DFT results

Compound; Space group; System; Method; E_surf [J/m^2]
CoHf6Sb2; #189; (10-10) facet, no spin; DFT-r2SCAN; 1.66